## Cu2HgSe2SnTe2 (Fmm2)
DFT (LDA) results
formation energy: -0.09 eV per atom

## CuGa3Bi2Se2 (P-4m2)
r2SCAN+D4 results
formation energy: -0.20 eV per atom

## H4I2Rb2SSe (Pmm2)
DFT-PBEsol results
formation energy: -0.70 eV per atom

## potassium lithium fluoride KLi2F3 (I4/mmm)
PET-MAD-S 1.6 (machine-learned potential) results
formation energy: -3.11 eV per atom

## Sc-Cu-In compound ScCuIn (F-43m)
DFT-PBEsol results
formation energy: -0.28 eV per atom

## tantalum vanadium nitride Ta2VN3 (P63/mmc)
DFT-PBEsol results
formation energy: -1.13 eV per atom

## ordered Ir2NiAl0.5In2.5 (I4/mmm)
vdW-DF-cx results
formation energy: -0.12 eV per atom

## strontium lead telluride SrPbTe2 (R-3m)
DFT-PBEsol results
formation energy: -1.03 eV per atom

## copper silicide Cu4Si (Cmmm)
PET-MAD-S 1.6 (machine-learned potential) results
formation energy: 0.06 eV per atom

## Sr-Zn compound Sr2Zn3 (Immm)
BLYP results
remark: doubtful: it includes the strain energy of another functional's geometry
formation energy: -0.30 eV per atom

## Cu2MgSiS4 (Pc)
DFT (r2SCAN) results
formation energy: -0.86 eV per atom

## scandium aluminum germanide ScAlGe (I4/mmm)
DFT (r2SCAN) results
formation energy: -0.65 eV per atom

## Cu2S3Si (Imm2)
DFT (r2SCAN) results
formation energy: -0.56 eV per atom

## CaPtZn2 (P4/mmm)
optPBE-vdW results
formation energy: -0.43 eV per atom

## Ti-Al-Sn compound Ti2AlSn (I-4m2)
DFT-PBEsol results
formation energy: -0.40 eV per atom

## lutetium zinc titanium oxide Lu2ZnTiO6 (R-3)
r2SCAN+D3(BJ)-ATM results
formation energy: -3.21 eV per atom

## La-Rh compound La2Rh (Pnnm)
BEEF-vdW results
formation energy: -0.54 eV per atom

## Ca-Nb-Ir compound CaNb2Ir2 (I4/mmm)
hybrid DFT (HSE06) results
formation energy: -0.55 eV per atom

## MoS5TeW2 (P3m1)
rVV10 results
formation energy: -0.72 eV per atom

## ordered Sc0.4In0.2Al0.2Ga0.2N (Cm)
DFT-PBEsol results
formation energy: -1.00 eV per atom

## AuO4P (C2/c)
SevenNet-0 (machine-learned potential) results
formation energy: -1.35 eV per atom

## Ru-Pt-Ni compound Ru2PtNi (Cmmm)
DFT (r2SCAN) results
formation energy: 0.16 eV per atom

## Al2GaH3K3Sb3 (Cm)
DFT-PBEsol results
formation energy: -0.32 eV per atom

## BrCdS2Sb (C2/m)
PET-OMat-S+D3(BJ) (machine-learned potential) results
formation energy: -0.68 eV per atom